alpha-GeTe (R3m), interstitial Ru by DFT-HSE06 → dNN(Ru–Ge) at q = +1 2.46 Å, dNN(Ru–Ge) at q = 0 2.44 Å, dNN(Ru–Ge) at q = -1 2.47 Å, dNN(Ru–Ge) at q = -2 2.42 Å
diamond-cubic germanium (Fd-3m, cubic), Ru substitutional by DFT-r2SCAN → dNN(Ru–Ge) at q = 0 2.39 Å, magnitude of the Ru displacement from its lattice site for defect charge 0 0.06 Å, dNN(Ru–Ge) at q = -1 2.36 Å, magnitude of the Ru displacement from its lattice site for defect charge -1 0.09 Å